At the SOGGA11 level, As4Hf3 (C2/m) shows a formation enthalpy of -1.06 eV/atom. At the MACE-MPA-0 (machine-learned potential) level, O6Pb2SnZr (P4/mmm) shows a formation enthalpy of -2.02 eV/atom. According to WC, CsKH2Br4 (I422) (remark: doubtful: it includes the strain energy of another functional's geometry) has a formation enthalpy of -1.15 eV/atom. At the MS-B86bl level, BiFeNa2O4 (P2/m) (remark: doubtful: it includes the strain energy of another functional's geometry) shows a formation enthalpy of -1.21 eV/atom.